DFT-r2SCAN run on triniobium aluminide (Pm-3n, #223), free-standing (111) nanofilm (thickness 1.09 nm), conduction along [1-21] at 300 K, 15 layers of atoms, each face ending in aluminum (remark: not checked against measurements) finished: Sharvin conductance per unit width with E_F shifted by -0.2 eV = 3.90 G₀/nm, Sharvin conductance per unit width with E_F shifted by -0.1 eV = 3.43 G₀/nm, Sharvin conductance per unit width with E_F shifted by +0.1 eV = 3.05 G₀/nm, Sharvin conductance per unit width with E_F shifted by +0.2 eV = 2.80 G₀/nm
HSE06-D3(BJ)//r2SCAN+rVV10 with a ωB97M-V cluster correction run on hydrogen-terminated silicon (110) with one Si-H bond per top-layer atom, etch step (*Si)(*SiH)SiBr2 → the surface without it + SiBr2(g) (SiBr2 leaving; once the site has reacted with 1 HBr), supercell cross-section 1.25 nm² (remark: not checked against measurements) finished: reaction energy to the adsorbed products, before desorption = 0.76 eV
DFT-r2SCAN run on amorphous In-Ga-Zn oxide (In:Ga:Zn = 1:4:1), Ga atom (bonded to 4 O; 3.40 Å from the defect) at interstitial H (charge -1; as H on metal; nearest metals Zn at 1.7 Å, In at 1.8 Å, Ga at 2.8 Å, Ga at 2.9 Å and Ga at 3.4 Å) (remark: not checked against measurements; a learned potential made the glass; usually not the lowest form at this charge; without the cell's charged background, about 0.2 eV higher per unit of positive charge; with the core hole its sign may differ) finished: Ga 1s binding energy shift in the initial-state approximation, relative to the Ga mean in the pristine film = -0.21 eV, initial-state contribution to the Ga 1s binding energy shift, referenced to the same atom with no defect present = -0.11 eV
r2SCAN on HSE06 geometries run on wurtzite AlN (P63mc), Zn on Al's site next to a vacancy of Al, charge 0, spin 1, about Cs symmetry, nucleus: Al with 4 N at 1.84 to 1.89 Å, 1.89 Å from the atom with the most spin, mean of 2 alike (remark: the ground state is unsure; may be spin-contaminated) finished: e²qQ/h of ²⁷Al = 4.34 MHz, net unpaired spin inside the atomic Voronoi polyhedron = -0.002 electrons
ωB97M-V//ωB97X-D3(BJ) run on gaseous Cu(nacnac)(SMe2), name: (dimethyl sulfide)(N,N'-dimethyl-2,4-pentanediiminato)copper (remark: not checked against measurements) finished: vertical ionisation energy (VIE) = 6.22 eV, IE_ad = 6.07 eV
HSE06 ΔSCF on r2SCAN geometries run on amorphous indium gallium zinc oxide with an atomic ratio of In:Ga:Zn = 2:1:2, Ga atom (neighbours O at 1.83, 1.94 and 1.95 Å; H at 1.55 Å; nearest metal Ga at 3.09 Å; 1.55 Å from the defect) at interstitial H (charge -1; as H on metal; nearest metals Ga at 1.6 Å, Ga at 1.9 Å, Zn at 3.1 Å, In at 3.1 Å and Ga at 3.4 Å) (remark: not checked against measurements; a learned potential made the glass; usually not the lowest form at this charge; includes a lasting rearrangement of the glass; without the cell's charged background, about 0.2 eV higher per unit of positive charge) finished: Ga 2p XPS binding energy shift vs. the mean over Ga atoms in the defect-free film = 0.08 eV
ωB97M-V/SMD//B3LYP-D4 run on reaction of water with Si(SiH3)3-F (a cluster model for silicon previously etched with a halogen) that breaks the Si-F bond in aqueous solution, associative mechanism, in pure water, 4 extra water molecules treated explicitly (remark: this method missed its lab check; in ωB97M-V/SMD it lies below a neighboring minimum, so is no barrier from that side) finished: ΔG‡(TS2, H transfer) measured from the separated reactants at 25 °C = 70.0 kJ/mol, free-energy change from the separated reactants to the third transition state at 25 °C (breaking of the Si-F bond and transfer of 3 H) = 72.3 kJ/mol
HISS run on monoclinic HfO2 (P21/c), Sr on Hf's site next to a vacancy of O, on the O site with 3 Hf neighbours at a mean 2.08 Å, net spin 0 μB at charge +2 and 1 μB at charge +1, in a metastable form at charge +2 (remark: may be a broken-symmetry spin state; one charge is never the lowest (negative U)) finished: ΔQ (+2/+1) = 6.06 amu^½ Å, maximum atomic displacement between charge states +2 and +1 = 0.27 angstrom
RPBE//rev-vdW-DF2 run on Rh(CH2CHCH2)3(ads) on NH-precovered Rh(111) with a NH areal density of 5.7 × 10^14 cm⁻², cell cross-section 1.57 nm^2 (remark: the same calculation in rev-vdW-DF2 missed its lab check on clean surfaces; an adsorbed state may be short-lived; it may split as it lands; it binds differently on the clean surface) finished: coverage-induced change in adsorption energy from the clean surface (positive if weaker) = -0.19 eV
DFT-HSE06 run on wurtzite beryllium oxide, point defect Cd_Be, μ_i = μ_i(pure element) for every species (remark: not checked against measurements) finished: formation energy (E_F = E_g/2) = 6.66 eV, most stable charge state with the Fermi level at midgap = 0.00 e, formation energy at the VBM for charge state +1 = 6.36 eV, formation energy at the VBM for charge state 0 = 6.66 eV, formation energy at the VBM for charge state -1 = 14.73 eV, formation energy at the VBM for charge state -2 = 22.87 eV
DFT-PBEsol run on Zn0.67Mg0.33O (wurtzite), Ce content 4.17% of cation sites, compensating cation vacancies 4.17% of cation sites, unstressed, one Zn28Mg16Ce2O48 SQS, uniform polarity inversion across the flat-layer hexagonal state (remark: the same calculation in r2SCAN+rVV10 missed its lab check; real films switch at far lower fields) finished: intrinsic E_c from the steepest slope of the path (forward) = 7.8 MV/cm, intrinsic coercive field from max. dE/dP along the path, backward switching = 9.8 MV/cm
r2SCAN with HSE06 band edges run on ZrSiO4 (I41/amd), interstitial Ru (remark: a lower state may be missing; less sure for a partly filled d or f shell; an unsure finite-size correction; a charge may not be stable; the host's gap may be too narrow) finished: E(4+/3+) - E_VBM = 0.58 eV, E_CBM - E(4+/3+) = 5.86 eV